| crystal | system | method | remark | result |
|---|---|---|---|---|
| hydroxylated m-HfO2(-111) with terminal and bridging OH coverages of 2.3 and 2.3 nm⁻² | O atom (bonded to H and C; accepting an H bond from O) of intact adsorbed hexafluoroacetylacetone (enol), surface concentration Γ = 0.76 nm⁻² | HSE06 ΔSCF on r2SCAN+rVV10 geometries | not checked against measurements; at best metastable, as a reacted form is lower; a bond of the surface opens | core-level O 1s binding-energy shift (relative to O bonded to H and C in gaseous Hhfac) -1.63 eV |
| TiN(001)/m-HfO2(010)/TiN(001) stack with 3.7 extra O atoms per nm² | O atom (bonded to 2 Hf at 1.98 to 2.00 Å and 1 La at 2.21 Å; bonded to the added La; 2.4 Å into the monoclinic HfO2(010) from the electrode's outer plane) at La on Ti's site (0.5 Å outside the electrode's outer plane) in a stack | LAK ΔSCF on r2SCAN geometries | atoms' shifts narrowly missed their lab check; one small model of the interface | change in the same atom's O 1s binding energy on introducing the defect -0.01 eV |
| amorphous InGaZnO4 (cooled at 3 K/ps) | O atom (neighbours Ga at 1.81 Å (which has 4 O), Zn at 1.88 Å (4 O), In at 2.10 Å (5 O); 3.72 Å from the defect) at an O vacancy holding one H (charge -1; as H on metal; the missing O was bonded to 2 In and 1 Zn; nearest metals Zn at 1.4 Å, Ga at 1.5 Å, In at 2.4 Å, Zn at 2.9 Å and Zn at 3.5 Å) | r2SCAN ΔSCF | not checked against measurements; a learned potential made the glass; metals trap two of the electrons, and in HSE06 such forms are almost never as stable as charge +1; without the cell's charged background, about 0.2 eV higher per unit of positive charge | XPS chemical shift ΔEb of the O 1s level relative to its mean in the defect-free film -0.57 eV |
| clean Cu(111) surface | O atom (bonded to 2 H, and to Cu of the surface) of intact adsorbed H2O, surface concentration Γ = 1.14 nm⁻² | PBEsol ΔSCF on r2SCAN+rVV10 geometries | not checked against measurements | ΔBE(O 1s) vs. O bonded to 2 H in gas-phase H2O, after adding the work function Φ of the adsorbate-free surface -1.88 eV |
| clean (0001) face of Al2O3 in the alpha phase | O atom (bonded to C and Al, and to Al of the surface) of intact adsorbed AlMe2(OiPr), surface concentration Γ = 0.73 nm⁻² | HSE06 ΔSCF on r2SCAN+rVV10 geometries | not checked against measurements; at best metastable, as a reacted form is lower | O 1s core-level shift with respect to O bound to C and Al in gaseous dimethylaluminum isopropoxide 0.63 eV |
| all-amorphous Al2O3-on-In3GaZn2O8 stack | O atom (bonded to 2 Al at 1.75 to 1.77 Å and 1 Ga at 2.17 Å; 4.9 Å from the defect's centre; 1.8 Å into the amorphous Al2O3 from the interface) at an O vacancy (charge 0; 2.8 Å into the amorphous In3GaZn2O8 from the interface) in a stack | PBEsol ΔSCF on HSE06 geometries | atoms' shifts narrowly missed their lab check; one small model of the interface; includes a wider rearrangement of the stack | change in the same atom's O 1s binding energy on introducing the defect 1.03 eV; O 1s initial-state shift referenced to the same atom without the defect 1.25 eV; O 1s ΔBE, final-state part (with defect minus without, same atom) -0.22 eV |
| amorphous In-Zn-O with In:Zn = 1:2 | O atom (neighbours Zn at 1.97 Å (which has 4 O), Zn at 1.98 Å (4 O), Zn at 2.00 Å (4 O), Zn at 2.02 Å (4 O)), pristine, quenched model 1 | LAK ΔSCF on r2SCAN geometries | not checked against measurements; a learned potential made the glass | XPS chemical shift ΔEb of the O 1s level relative to its mean in the defect-free film 0.48 eV |
| HfO2/SiO2/Si(110) | O atom (bonded to 1 Si at 1.60 Å and 1 Hf at 1.94 Å with an angle of 142°; 3.3 Å from the defect's centre; 1.3 Å into the amorphous SiO2 from the SiO2/HfO2 interface nearest the channel's lower face) at interstitial H (charge -1; 2.3 Å into the amorphous SiO2 from the SiO2/HfO2 interface nearest the channel's lower face) in a stack | HSE06 ΔSCF | atoms' shifts narrowly missed their lab check; one small model of the interface; a bond of the stack has broken | change in the same atom's O 1s binding energy on introducing the defect -0.16 eV |
| bilayer model 2 of a-SiO2 on top of a-InGaZnO4 | O atom (bonded to 1 Si at 1.61 Å and 2 In at 2.17 to 2.22 Å; 0.5 Å into the amorphous InGaZnO4 from the interface) in a stack | r2SCAN ΔSCF on HSE06 geometries | atoms' shifts narrowly missed their lab check; one small model of the interface | ΔBE(O 1s) vs. the amorphous InGaZnO4 interior mean 0.85 eV |
| HfO2 on the Ga-terminated GaAs(001) surface | O atom (bonded to 4 Hf at 2.08 to 2.31 Å; 2.8 Å into the amorphous HfO2 from the interface) in a stack | HSE06 ΔSCF | atoms' shifts narrowly missed their lab check; one small model of the interface | ΔBE(O 1s) vs. the amorphous HfO2 interior mean 0.20 eV |
| amorphous HfO2 on amorphous In3GaZn2O8 | O atom (bonded to 1 Zn at 1.96 Å and 3 In at 2.12 to 2.37 Å; 6.4 Å into the amorphous In3GaZn2O8 from the interface) in a stack | PBEsol ΔSCF on HSE06 geometries | atoms' shifts narrowly missed their lab check; one small model of the interface | ΔBE(O 1s) vs. the amorphous In3GaZn2O8 interior mean -0.06 eV; initial-state O 1s core-level shift with respect to the average line position inside the a-In3GaZn2O8 0.15 eV; final-state part of the O 1s CLS (vs. a-In3GaZn2O8 interior mean) -0.21 eV |
| monoclinic HfO2(010) between W(110) electrodes | O atom (bonded to 2 W at 2.08 to 2.29 Å and 2 Hf at 2.08 to 2.32 Å; 1.7 Å into the monoclinic HfO2(010) from the electrode's outer plane) in a stack | r2SCAN ΔSCF | atoms' shifts narrowly missed their lab check; one small model of the interface; the shift's zero is unsure by a few tenths of an eV | O 1s core-electron binding energy shift (ΔCEBE), zeroed at the mean 3 to 5.5 Å from the metal in the monoclinic HfO2(010) layer -0.34 eV |